Formula  Space group  Theory  Remark  Result
rhombohedral calcium indium chromium oxide (Ca₂InCr₃O₈)  R-3m  r2SCAN+U  -  largest local moment 2.50 Bohr magnetons; J_s 0.00 T; energy gain of the FM state over the most stable alternative spin configuration -2 meV per magnetic atom
SmAg3(PO4)3  Fm-3c  r2SCAN  4f moments left out  largest local moment 0.41 Bohr magnetons; J_s 0.00 T; energy gain of the FM state over the most stable alternative spin configuration -66 meV per magnetic atom
Sr2CoO3Br  P4/nmm  PBE  -  largest local moment 2.17 Bohr magnetons; J_s 0.00 T; energy gain of the FM state over the most stable alternative spin configuration -131 meV per magnetic atom
monoclinic sodium titanium vanadium oxide (NaTiVO₄)  P2₁  r2SCAN+U  -  largest local moment 1.42 Bohr magnetons; J_s 0.00 T; energy gain of the FM state over the most stable alternative spin configuration -33 meV per magnetic atom
monoclinic manganese rhenium oxide (MnReO₄)  C2/m  r2SCAN+U  -  largest local moment 4.00 Bohr magnetons; J_s 0.00 T; energy gain of the FM state over the most stable alternative spin configuration -79 meV per magnetic atom
rhombohedral manganese ruthenium oxide (MnRuO₃)  R-3  r2SCAN+U  -  largest local moment 3.93 Bohr magnetons; J_s 0.64 T; magnitude of the spin polarisation of the Fermi-level density of states 100 %; energy gain of the FM state over the most stable alternative spin configuration 40 meV per magnetic atom
orthorhombic strontium chromium oxide (Sr₂CrO₃)  Imm2  r2SCAN+U  -  largest local moment 2.78 Bohr magnetons; J_s 0.00 T; energy gain of the FM state over the most stable alternative spin configuration -231.6 meV per magnetic atom
rhombohedral CrO₃Sb  R3m  r2SCAN+U  -  largest local moment 2.38 Bohr magnetons; J_s 0.00 T; energy gain of the FM state over the most stable alternative spin configuration -5.5 meV per magnetic atom